## BaUO2(PO4)F [P21/c]
r2SCAN+SOC results
valence-band spin splitting: 0.00 meV
VB spin-splitting coefficient α: 0.00 eV Å
conduction-electron spin splitting: 0.00 meV
k-linear conduction-band spin-splitting coefficient: 0.00 eV Å